Computed values

compound & system & functional & remark & result \\
\hline
substitutional P on one Al site 5.3 Å below the Al-terminated Al₃Ta(110) surface & - & rev-vdW-DF2 & this method missed its lab check on pure metals & substitutional impurity formation energy (μ_P set by gaseous PH₃ minus 3/2 H₂, μ_Al by bulk solid Al) 0.35 eV \\
single substitutional Sn impurity in the surface plane of Pt(111) & - & BEEF-vdW on rescaled rev-vdW-DF2 geometries & the same calculation in rev-vdW-DF2 missed its lab check on pure metals & substitutional energy of Sn at the Pt site (reference states: crystalline α-Sn and Pt) -2.05 eV; ΔE_seg (this site minus the equivalent site at 4.6 Å depth) -0.68 eV \\
I in place of one N atom in the top plane of the TiN(100) surface & relaxed I position: off-site & BEEF-vdW on rescaled rev-vdW-DF2 geometries & the same calculation in rev-vdW-DF2 missed its lab check on pure metals; run without spin, though it may be magnetic & substitution energy (I taken from gaseous HI minus ½ H2, N returned to gaseous NH3 minus 3/2 H2) -0.59 eV \\
molybdenum substituted for one aluminum atom 2.7 Å beneath the aluminum-terminated (110) surface of gamma TiAl & Miller indices refer to the four-atom cell & BEEF-vdW on rescaled rev-vdW-DF2 geometries & the same calculation in rev-vdW-DF2 missed its lab check on pure metals & energy to replace one aluminum atom with molybdenum using the elemental solids as reservoirs 0.81 eV; ΔE_seg (this site minus the equivalent site at 5.5 Å depth) 0.10 eV \\
Al_Co in CoSi₂(110) (Co/Si-terminated, site depth 1.9 Å) & - & rev-vdW-DF2 & this method missed its lab check on pure metals; metastable, as the impurity lies lower away from the site & incorporation energy of Al in place of Co with respect to crystalline Al and ferromagnetic crystalline Co 2.21 eV; ΔE_seg (this site minus the equivalent site at 3.8 Å depth) -0.15 eV \\
substitutional Zr at the Ir site 0.3 Å below the Al/Ir-terminated IrAl(110) surface & - & RPBE on rescaled rev-vdW-DF2 geometries & the same calculation in rev-vdW-DF2 missed its lab check on pure metals & energy to replace one iridium atom with zirconium using the elemental solids as reservoirs 0.20 eV; ΔE_seg (this site minus the equivalent site at 4.4 Å depth) -1.90 eV \\
Mg_Mo defect 1.1 Å beneath the Si-terminated surface of tetragonal MoSi₂(112) & relaxed Mg position: off-site & rev-vdW-DF2 & this method missed its lab check on pure metals & energy to replace one molybdenum atom with magnesium using the elemental solids as reservoirs 2.21 eV; ΔE_seg (this site minus the equivalent site at 5.0 Å depth) -0.62 eV \\
substitutional H at the Sc site 2.6 Å below the Al/Sc-terminated Al₃Sc(111) surface & H sits at the side of the vacancy, whose formation is included & RPBE on rescaled rev-vdW-DF2 geometries & the same calculation in rev-vdW-DF2 missed its lab check on pure metals; metastable, as the impurity lies lower away from the site & substitution energy (H taken from gaseous ½ H2, Sc returned to solid Sc) 2.50 eV; ΔE_seg (this site minus the equivalent site at 4.9 Å depth) -0.38 eV \\
substitutional Rh on the Ta site in amorphous Ta₄N₅ & site average & RPBE on r2SCAN geometries & not checked against measurements; a learned potential made the glass & site-substitution energy against elemental bulk Rh and Ta 1.66 eV \\
single substitutional P impurity in the surface plane of Ir(111) & - & rev-vdW-DF2 & this method missed its lab check on pure metals & substitutional impurity formation energy (μ_P set by gaseous PH₃ minus 3/2 H₂, μ_Ir by bulk solid Ir) -0.52 eV; ΔE_seg (this site minus the equivalent site at 4.4 Å depth) -1.56 eV \\
substitutional C on one Si site 3.0 Å below the Si-terminated NiSi₂(111) surface & relaxed C position: off-site & rev-vdW-DF2 & this method missed its lab check on pure metals; a whole plane shifted sideways, so it may depend on the slab's size & E_sub (C from CH₄(g) − 2 H₂(g), Si to Si(s)) 4.76 eV \\
single substitutional B impurity in the surface plane of Ru(101̄0) & - & RPBE on rescaled rev-vdW-DF2 geometries & the same calculation in rev-vdW-DF2 missed its lab check on pure metals & substitutional impurity formation energy (μ_B set by gaseous BH₃ minus 3/2 H₂, μ_Ru by bulk solid Ru) -1.00 eV; ΔE_seg (this site minus the equivalent site at 4.6 Å depth) -2.09 eV \\
WSi₂(112) (tetragonal, Si termination) with W on one top-plane Si site & - & RPBE on rescaled rev-vdW-DF2 geometries & the same calculation in rev-vdW-DF2 missed its lab check on pure metals & energy to replace one silicon atom with tungsten using the elemental solids as reservoirs 2.42 eV; ΔE_seg (this site minus the equivalent site at 4.4 Å depth) 0.16 eV \\
substitutional Ru on the W site in amorphous Ta₄₀W₃₅Si₂₅ & site average & DFT-r2SCAN & not checked against measurements; a learned potential made the glass; only 2 sites gave a value & site-substitution energy against elemental bulk Ru and W -0.85 eV \\
substitutional I on one Al site 4.7 Å below the Al-terminated θ-CuAl₂(001) surface & - & rev-vdW-DF2 & this method missed its lab check on pure metals; run without spin, though it may be magnetic & substitution energy of I for Al (I referenced to gas-phase HI minus ½ H₂, Al to solid Al) 2.13 eV \\
Ge_Ni substitutional defect 3.8 Å beneath the Ni-terminated (100) surface of δ-Ni₂Si & c > a > b cell setting, Ge does not stay on the site when relaxed & rev-vdW-DF2 & this method missed its lab check on pure metals; the clean slab may be magnetic; a host atom moved far off its site & incorporation energy of Ge in place of Ni with respect to crystalline Ge and ferromagnetic crystalline Ni 1.46 eV \\